Computed values

a-W₀.₇₅Al₀.₁₈Ta₀.₀₇ by r2SCAN (remark: a learned potential made the glass; some cells are partly ordered) → harmonic lattice specific heat CV at 100 K 0.104 J g⁻¹ K⁻¹, harmonic lattice specific heat CV at 150 K 0.128 J g⁻¹ K⁻¹, harmonic lattice specific heat CV at 200 K 0.140 J g⁻¹ K⁻¹, harmonic lattice specific heat CV at 250 K 0.147 J g⁻¹ K⁻¹, harmonic lattice specific heat CV at 300 K 0.150 J g⁻¹ K⁻¹, harmonic lattice specific heat CV at 400 K 0.155 J g⁻¹ K⁻¹
amorphous Hf40Zr40Ba20 oxide by r²SCAN+rVV10 (remark: a learned potential made the glass; this method failed its lab check; its conductivities tend to be low) → Allen-Feldman thermal conductivity at 600 K 0.824 W/(m·K)
melt-quenched amorphous As₀.₅Te₀.₁₆Se₀.₃₄ by r²SCAN+rVV10 (remark: a learned potential made the glass) → mean Born charge of As 1.01 e, mean Born charge of Se -1.26 e, mean Born charge of Te -0.53 e
a-W₀.₆₄Nb₀.₃₆ by r2SCAN (remark: a learned potential made the glass; some cells are partly ordered) → 300 K resistivity by the Kubo-Greenwood (KG) method 121 μΩ-cm
melt-quenched amorphous hafnium lanthanum silicon oxynitride (La/(Hf+La+Si) = 0.16, Si/(Hf+La+Si) = 0.08, N/(N+O) = 0.44) by r²SCAN+rVV10 (remark: a learned potential made the glass) → mean Born charge of Hf 4.69 e, mean Born charge of La 4.34 e, mean Born charge of N -3.16 e, mean Born charge of O -2.65 e, mean Born charge of Si 3.37 e
amorphous Fe59B28Mo13 by r2SCAN (remark: a learned potential made the glass) → harmonic lattice specific heat CV at 500 K 0.479 J g⁻¹ K⁻¹, harmonic lattice specific heat CV at 600 K 0.489 J g⁻¹ K⁻¹
melt-quenched amorphous As₀.₂₄Sb₀.₂₄Te₀.₂₉Se₀.₂₃ by r²SCAN+rVV10 (remark: a learned potential made the glass) → optical dielectric constant 14.8, ε_static 28.4
amorphous W79N21 by r2SCAN (remark: a learned potential made the glass; some cells are partly ordered) → density 17.0 g/cm^3